Simulation summary

[r2SCAN meta-GGA] CsI (No. 225): formation energy = -1.77 eV/atom [experiment: CsI (Pm-3m): formation enthalpy -346.6 kJ/mol, or -1.796 eV/atom (298 K)]
[r²SCAN+rVV10] LiCaSb (No. 129): formation energy = -1.09 eV/atom
[r2SCAN meta-GGA] ThPa3Co4Sn4 (I-42m): formation energy = -0.39 eV/atom
[r2SCAN meta-GGA] YCu4Al8 (No. 139): formation energy = -0.34 eV/atom
[r²SCAN+rVV10] Ca5Pt3Au2As5 (No. 187): formation energy = -1.04 eV/atom
[rev-vdW-DF2] BiF3 (No. 63): formation energy = -2.52 eV/atom [experiment: BiF3 (phase not stated): formation enthalpy -900 kJ/mol (298 K)]
[vdW-DF-cx] NaBaTeCl (No. 129): formation energy = -1.81 eV/atom
[r2SCAN meta-GGA] MgTiB4 (Immm): formation energy = -0.57 eV/atom
[r2SCAN meta-GGA] MoGa2Al3 (No. 182): formation energy = -0.15 eV/atom
[r2SCAN meta-GGA] calcite-type AlBO3: formation energy = -2.96 eV/atom
[r2SCAN meta-GGA] Pb2ZnF6 (I4/mmm): formation energy = -2.56 eV/atom
[r²SCAN+D4] (NF4)(HF2) (I-4m2): formation energy = -0.68 eV/atom